BiSeI (space group P3m1, no. 156); PBEsol, on the structure from HSE06+D3; PBEsol high-frequency dielectric constant 11.83
Cs₂CaCoO₄ (space group P2₁/m, no. 11); PBEsol, on the structure from r2SCAN+U; PBEsol high-frequency dielectric constant 4.45
Tl₄(SeO₃)(SeO₄) (space group Cm, no. 8); PBEsol, on the structure from r2SCAN+rVV10; PBEsol high-frequency dielectric constant 4.75